First-principles data

r²SCAN shifted to the HSE06 gap + spin-orbit coupling predicts that Ba4PbF10 (I4/mmm) has a refractive index extrapolated to infinite wavelength of 1.58, an optical permittivity ε_opt of 2.48, an index of refraction n for 589 nm light of 1.59, a Δn(λ → ∞) of 0.003, a birefringence at a wavelength of 589 nm of 0.003 and an Abbe number of 57.
r²SCAN shifted to the HSE06 gap gives Ag2P2O7 (C2/m) a refractive index extrapolated to infinite wavelength of 2.32, an optical permittivity ε_opt of 5.38, an index of refraction n for 589 nm light of 3.66, a Δn(λ → ∞) of 1.010, a birefringence at a wavelength of 589 nm of 3.150 and a lowest photon energy with direct absorption coefficient α_dir ≥ 1 μm⁻¹ of 2.17 eV.
r²SCAN shifted to the HSE06 gap predicts that Nd2H2SeS (P-3m1) has a refractive index extrapolated to infinite wavelength of 2.66, an optical permittivity ε_opt of 7.07, an index of refraction n for 589 nm light of 2.84, a Δn(λ → ∞) of 0.090, a birefringence at a wavelength of 589 nm of 0.136 and an Abbe number of 10.
r²SCAN+rVV10 shifted to the HSE06 gap gives UH8C14O6 (C2/m) a refractive index extrapolated to infinite wavelength of 1.89, an optical permittivity ε_opt of 3.56, an index of refraction n for 589 nm light of 1.99, a Δn(λ → ∞) of 0.577, a birefringence at a wavelength of 589 nm of 0.750 and a lowest photon energy with direct absorption coefficient α_dir ≥ 1 μm⁻¹ of 3.02 eV.
r²SCAN shifted to the HSE06 gap + spin-orbit coupling predicts that Cs3Pb2I2Br5 (I4/mmm) has a refractive index extrapolated to infinite wavelength of 2.09, an optical permittivity ε_opt of 4.38, an index of refraction n for 589 nm light of 2.26, a Δn(λ → ∞) of 0.017, a birefringence at a wavelength of 589 nm of 0.058 and a lowest photon energy with direct absorption coefficient α_dir ≥ 1 μm⁻¹ of 1.56 eV.
r²SCAN+U shifted to the HSE06 gap predicts that Li2CoO3 (C2/m) has a refractive index extrapolated to infinite wavelength of 2.43, an optical permittivity ε_opt of 5.93, an index of refraction n for 589 nm light of 2.63, a Δn(λ → ∞) of 0.295, a birefringence at a wavelength of 589 nm of 0.374 and an Abbe number of 8.3.
r²SCAN shifted to the HSE06 gap gives LiBSe3 (P-1) a refractive index extrapolated to infinite wavelength of 2.32, an optical permittivity ε_opt of 5.40, an index of refraction n for 589 nm light of 2.50, a Δn(λ → ∞) of 0.765, a birefringence at a wavelength of 589 nm of 0.961 and a lowest photon energy with direct absorption coefficient α_dir ≥ 1 μm⁻¹ of 2.97 eV.
r²SCAN+rVV10 shifted to the HSE06 gap gives Fr2AgAsBr6 (Fm-3m) a refractive index extrapolated to infinite wavelength of 2.41, an optical permittivity ε_opt of 5.81, an index of refraction n for 589 nm light of 2.80, a lowest photon energy with direct absorption coefficient α_dir ≥ 1 μm⁻¹ of 2.62 eV, a computed excess of the optical onset over the energy gap of 1.20 eV and a lowest photon energy with direct absorption coefficient α_dir ≥ 10 μm⁻¹ of 2.62 eV.
r²SCAN+rVV10 shifted to the HSE06 gap gives ordered CdTe0.5S0.5 (R3m) a refractive index extrapolated to infinite wavelength of 2.56, an optical permittivity ε_opt of 6.54, an index of refraction n for 589 nm light of 2.67, a Δn(λ → ∞) of 0.002, a birefringence at a wavelength of 589 nm of 0.142 and a lowest photon energy with direct absorption coefficient α_dir ≥ 1 μm⁻¹ of 0.94 eV.
r²SCAN shifted to the HSE06 gap gives KNaHfF6 (P-31c) a refractive index extrapolated to infinite wavelength of 1.38, an optical permittivity ε_opt of 1.92, an index of refraction n for 589 nm light of 1.39, a Δn(λ → ∞) of 0.012, a birefringence at a wavelength of 589 nm of 0.012 and an Abbe number of 92.
r²SCAN shifted to the HSE06 gap gives Tl2Ag2CdF6 (C2/m) a refractive index extrapolated to infinite wavelength of 1.87, an optical permittivity ε_opt of 3.48, an index of refraction n for 589 nm light of 1.92, a Δn(λ → ∞) of 0.130, a birefringence at a wavelength of 589 nm of 0.150 and an Abbe number of 21.
r²SCAN+rVV10 shifted to the HSE06 gap gives TlAlOS (Pca21) a refractive index extrapolated to infinite wavelength of 2.48, an optical permittivity ε_opt of 6.13, an index of refraction n for 589 nm light of 2.70, a Δn(λ → ∞) of 0.109, a birefringence at a wavelength of 589 nm of 0.142 and a lowest photon energy with direct absorption coefficient α_dir ≥ 1 μm⁻¹ of 3.00 eV.